Calculated properties

compound & case & method & remark & result \\
\hline
RhAl(110)/TaN(111)/RhAl(110) sandwich with CsCl-type RhAl and 7 atomic planes of N-terminated rock-salt TaN & bottom-to-top order, 8:12:8 commensurate interface supercell (surface cells per layer), max. strain 2.9%, layer-to-layer twist of close-packed rows 7°, then 7° & RPBE & the same calculation in r2SCAN missed its lab check; an idealized interface; a layer is distorted or partly rebuilt; counted to the lower form of the bare face & work of adhesion (between the lower RhAl and the TaN) 0.94 J/m²; work of adhesion (between the TaN and the upper RhAl) 0.88 J/m² \\
Ru(0001) / 7-atomic-plane TaN(111) (rock salt, N termination) / Ru(0001), with hcp Ru & bottom-to-top order, 4:3:4 commensurate interface supercell (surface cells per layer), max. strain 0.3%, layer-to-layer twist of close-packed rows 30°, then 30° & DFT (PBEsol) & the same calculation in r2SCAN missed its lab check; an idealized interface; a layer is distorted or partly rebuilt; this functional has a lower form; counted to the lower form of the bare face & work of adhesion (between the lower Ru and the TaN) 1.17 J/m²; work of adhesion (between the TaN and the upper Ru) 1.17 J/m² \\